According to linear response in LDA, zirconium nickel silicide (ZrNi2Si2) (space group I4/mmm) has a largest Stoner factor of 0.49.